Simulation summary

diamond cubic Si (Fd-3m), As on Si's site next to interstitial C, charge 0, spin 1/2, about Cs symmetry, nucleus: Si with 4 Si at 2.35 to 2.36 Å, 3.32 Å from the atom with the most spin, mean of 2 alike / r2SCAN on HSE06 geometries (remark: sensitive to the k-mesh) / spin density integrated over the atom's Voronoi cell 0.034 electrons